WC run on SiSO (I212121) (remark: doubtful: the cell and its end members may not have kept one structure) finished: excess enthalpy over a mechanical mixture of I-42d SiS2 and I-42d SiO2 = 94.59 meV per atom
AM05 run on Si2S3O (C2) (remark: doubtful: it includes the strain energy of another functional's geometry) finished: excess enthalpy over a mechanical mixture of I-42d SiS2 and I-42d SiO2 = 67.12 meV per atom
revTPSS run on Si2SO3 (C2) finished: excess enthalpy over a mechanical mixture of I-42d SiS2 and I-42d SiO2 = 60.10 meV per atom